Calculated properties

crystal; theory; remark; energy of reaction with all species adsorbed separately [eV]
surface reaction N2H4(ads) + F(ads) → NH2NH(ads) + HF(ads) on Mo(110); r2SCAN+rVV10//rev-vdW-DF2; not checked against measurements; 0.54
H-transfer step from adsorbed CHNH2 to the Ru(0001) surface, CHNH2* → CHNH* + H*; optB88-vdW//rev-vdW-DF2; not checked against measurements; -0.41